Formula & Space group & System & Method & Result & measured \\
\hline
CaH₂O₂ & - & two-dimensional (2D) nanosheet & HSE & electron affinity 0.88 eV & - \\
ScY₂AlO₆ & R3 & - & GGA-PBE & Hill shear modulus 70.99 GPa; Hill Young's modulus EH 185.3 GPa; elastic modulus C11 289.8 GPa; elastic modulus C12 140.4 GPa; elastic modulus C13 101.3 GPa & - \\
alpha-tungstic oxide & P4/nmm & - & HSE06@PBE & calculated Eg 2.18 eV & WO3 (phase not stated): band gap = 2.7 eV (indirect, approximate) \\
scheelite lutetium orthoniobate & - & external pressure of 5 GPa & HSE06@PBE & calculated lowest direct band-gap energy E_dir 6.010 eV & - \\